{"compound": "oxygen vacancy in 2:3:1 amorphous In-Ga-Zn oxide (In:Ga:Zn cation ratio)", "system": "mean over samples", "method": "DD-PBE0", "remark": "a learned potential made the glass; not checked against measurements", "CTL (+2/0) depth from the CBM, most stable site at each charge [eV]": 0.25}
{"compound": "interstitial O in amorphous InGaZnO4 of low density (5.24 g/cm³)", "system": "at a site where it rests at charge 0 as a peroxide ion, with O bonded to Ga at 1.99 Å, In at 2.21 Å, and O bonded to Zn at 2.07 Å, In at 2.25 Å, Zn at 2.29 Å", "method": "HISS", "remark": "a learned potential made the glass; not checked against measurements, and a related check on crystals missed; a single hole may be bound too weakly; one site in one model; a lower form of another sort isn't counted", "(0/−1) defect level below the bottom of the conduction band [eV]": 0.69, "(0/−1) defect level above the top of the valence band [eV]": 2.69}
{"compound": "interstitial H in amorphous In-Zn oxide (In:Zn = 2:1)", "system": "mean over samples", "method": "DFT-HSE06", "remark": "a learned potential made the glass; not checked against measurements; the RPA puts such levels lower in energy; some of its traps are shallow in r2SCAN, and may ionise in a larger cell", "CTL (+1/-1) depth from the CBM, most stable site at each charge [eV]": -0.86}
{"compound": "fluorine substituting for oxygen in amorphous indium gallium zinc oxide (In:Ga:Zn = 4:2:3)", "system": "O site originally coordinated by three Zn at 1.92, 1.99 and 2.00 Å and one In at 2.17 Å", "method": "DFT-HSE06", "remark": "a learned potential made the glass; not checked against measurements; one site in one model; includes a lasting rearrangement of the glass", "(+1/−1) defect level below the bottom of the conduction band [eV]": -0.59}
{"compound": "N_O defect in a-In-Zn-O (In/Zn = 1/2)", "system": "O site originally coordinated by four In atoms at 2.11, 2.13, 2.26 and 2.32 Å", "method": "DFT-HSE06", "remark": "a learned potential made the glass; not checked against measurements, and a related check on crystals missed; the RPA puts such levels lower in energy; one site in one model; includes a lasting rearrangement of the glass", "(+1/−1) defect level below the bottom of the conduction band [eV]": 0.60}
{"compound": "F_O defect in a-In-Zn-O (In/Zn = 1/3)", "system": "O site originally coordinated by three Zn at 1.95, 1.99 and 2.04 Å and one In at 2.08 Å", "method": "HISS", "remark": "a learned potential made the glass; not checked against measurements; one site in one model; may include the glass's own relaxation; the ion has left its site, so it's more like an interstitial near a neutral vacancy", "(+1/−1) defect level below the bottom of the conduction band [eV]": -0.41}
{"compound": "N on O's site in amorphous In-Ga oxide (In:Ga = 1:1)", "system": "at an O site originally bonded to Ga at 1.85 Å, Ga at 1.88 Å, Ga at 2.04 Å", "method": "DFT-HSE06", "remark": "a learned potential made the glass; not checked against measurements, and a related check on crystals missed; the RPA puts such levels lower in energy; one site in one model", "(+1/−1) defect level below the bottom of the conduction band [eV]": 0.45}
{"compound": "Ta on B's site in free-standing monolayer h-BN", "method": "r2SCAN+rVV10 + spin-orbit coupling", "remark": "the conduction band edge is a weakly bound state; such values missed their lab check", "(+2/+1) defect level below the bottom of the conduction band [eV]": 7.03, "(+1/0) defect level below the bottom of the conduction band [eV]": 3.26, "(0/−1) defect level below the bottom of the conduction band [eV]": 0.65}
{"compound": "fluorine substituting for oxygen in amorphous indium gallium zinc oxide (In:Ga:Zn = 1:2:1)", "system": "on the O site with neighbors Ga (1.95 Å), Ga (1.98 Å), Zn (2.03 Å) and In (2.16 Å) in the pristine host", "method": "HISS", "remark": "a learned potential made the glass; not checked against measurements; one site in one model; the ion has left its site, so it's more like an interstitial near a neutral vacancy; includes a lasting rearrangement of the glass", "(+1/−1) defect level below the bottom of the conduction band [eV]": -0.47}
{"compound": "O-O dimer formed by self-trapped holes (peroxide, defect charge +2) in an amorphous oxide with cation ratio In:Ga:Zn = 2:1:2", "system": "localized within a few Å of an O site at the valence band maximum, originally coordinated by two In (2.02, 2.08 Å) and one Zn (2.14 Å)", "method": "DFT-HSE06", "remark": "a learned potential made the glass; not checked against measurements, and a related check on crystals missed; one site in one model; includes a lasting rearrangement of the glass", "(+2/0) defect level below the bottom of the conduction band [eV]": 1.44, "(+2/0) defect level above the top of the valence band [eV]": 0.81}
{"compound": "H interstitial in amorphous In-Ga-Zn-O (In:Ga:Zn = 2:2:1)", "system": "N = 168 atoms, sample 3", "method": "DFT-r2SCAN", "remark": "a learned potential made the glass; not checked against measurements; the RPA puts such levels lower in energy", "E_CBM − ε(+1/-1) for the lowest-energy site at each q (hydride only at q = -1) [eV]": -1.15, "CTL (+1/-1) depth from the CBM, most stable site at each charge [eV]": -0.64}
{"compound": "nitrogen substituting for oxygen in amorphous indium gallium zinc oxide (In:Ga:Zn = 3:1:2)", "system": "site: O, original bonds: O–In 2.03 Å, O–In 2.05 Å, O–In 2.08 Å", "method": "DD-PBE0", "remark": "a learned potential made the glass; not checked against measurements, and a related check on crystals missed; one site in one model", "(+1/−1) defect level below the bottom of the conduction band [eV]": 1.24, "(+1/−1) defect level above the top of the valence band [eV]": 1.77}